First-principles data

Crystal  Symmetry  System  Method  Result  experiment
Cd5PbS5Te  P3m1, No. 156  -  DFT-PBEsol  ρ 5.280 g/cm3; avg. NN distance rNN 2.579 Å; unit-cell edge length a 4.235 Å; lattice constant c 21.40 Å; mean bond length between the Pb site and its 4 nearest neighbours 2.817 Å  -
BaCdMnO4  Fmm2, No. 42  -  DFT-r2SCAN  ρ 6.742 g/cm3; avg. NN distance rNN 2.068 Å; unit-cell edge length a 5.399 Å; lattice constant b 5.400 Å; lattice constant c 12.46 Å; mean bond length between the Cd site and its 9 nearest neighbours 2.603 Å  -
La6O6SeS2  P-31m  -  DFT-r2SCAN  ρ 5.901 g/cm3; avg. NN distance rNN 2.544 Å; unit-cell edge length a 7.043 Å; lattice constant c 7.026 Å; mean bond length between the La site and its 4 nearest neighbours 2.427 Å  -
silicon disulfide  P6_3/mmc, No. 194  -  r2SCAN+D3(BJ)  ρ 2.827 g/cm3; avg. NN distance rNN 2.354 Å; unit-cell edge length a 3.217 Å; lattice constant c 12.09 Å; shortest Si nearest-neighbor distance 2.354 Å  SiS2 (orthorhombic, Ibam): density = 2.04 g/cm³
SrAl2TiO6  R32, No. 155  -  DFT-r2SCAN  ρ 4.707 g/cm3; avg. NN distance rNN 1.909 Å; unit-cell edge length a 5.193 Å; lattice constant c 12.94 Å; mean bond length between the Ti site and its 3 nearest neighbours 1.911 Å  -
Ag5Li4  I4/mmm, No. 139  -  DFT-r2SCAN  ρ 5.923 g/cm3; avg. NN distance rNN 2.792 Å; unit-cell edge length a 3.373 Å; lattice constant c 27.94 Å; d_avg (Li site to first-shell neighbours) 2.980 Å  -
Lu6Cu2ZnAg3  I4mm, No. 107  -  DFT-PBEsol  ρ 10.66 g/cm3; avg. NN distance rNN 2.950 Å; unit-cell edge length a 4.832 Å; lattice constant c 20.90 Å; d_avg (Lu site to first-shell neighbours) 3.126 Å  -
Ba4Hf3Se10  I4/mmm, No. 139  -  DFT-r2SCAN  ρ 6.188 g/cm3; avg. NN distance rNN 2.796 Å; unit-cell edge length a 5.207 Å; mean bond length between the Hf site and its 6 nearest neighbours 2.619 Å  -
Y2Zr2O7  Fd-3m  +2.4% uniaxial strain along [001]  DFT-HSE06  ρ 5.398 g/cm3; avg. NN distance rNN 2.134 Å; shortest Y–X distance (X in the first shell) 2.277 Å; distance from yttrium to the furthest atom in its first coordination sphere 2.516 Å; average transverse strain -0.564 %  -
Ni3AgInBi  P-6m2, No. 187  -  DFT-r2SCAN  ρ 10.38 g/cm3; avg. NN distance rNN 2.578 Å; unit-cell edge length a 4.546 Å; lattice constant c 5.436 Å; mean bond length between the Ag site and its 11 nearest neighbours 2.852 Å  -
PdNO2F6  Cmmm, No. 65  -  r2SCAN+D3(BJ)  ρ 3.644 g/cm3; avg. NN distance rNN 1.656 Å; unit-cell edge length a 6.461 Å; lattice constant b 6.851 Å; lattice constant c 5.485 Å; mean bond length between the Pd site and its 6 nearest neighbours 1.882 Å  -
PdCu2Si  Amm2  -  DFT-r2SCAN  ρ 8.519 g/cm3; avg. NN distance rNN 2.445 Å; unit-cell edge length a 3.852 Å; lattice constant b 2.751 Å; lattice constant c 9.623 Å; shortest Pd nearest-neighbor distance 2.529 Å  -
TaIrAgAl  F-43m, No. 216  -  DFT-r2SCAN  ρ 13.30 g/cm3; avg. NN distance rNN 2.741 Å; unit-cell edge length a 6.331 Å; mean bond length between the Ir site and its 8 nearest neighbours 2.741 Å  -
Pb4As2O  I4mm, No. 107  -  DFT-PBEsol  ρ 9.276 g/cm3; avg. NN distance rNN 2.596 Å; unit-cell edge length a 4.705 Å; lattice constant c 16.09 Å; d_avg (Pb site to first-shell neighbours) 2.463 Å  -
AgGaSO  P1, No. 1  P1 ordering, 55% unlike pairs  DFT-r2SCAN  ρ 5.481 g/cm3; avg. NN distance rNN 2.104 Å; unit-cell edge length a 5.793 Å; lattice constant b 6.216 Å; lattice constant c 7.667 Å  -
B2Se3  P3121  -  DFT-r2SCAN  ρ 3.894 g/cm3; avg. NN distance rNN 1.942 Å; unit-cell edge length a 5.826 Å; lattice constant c 11.25 Å; mean bond length between the Se site and its 2 nearest neighbours 1.962 Å  -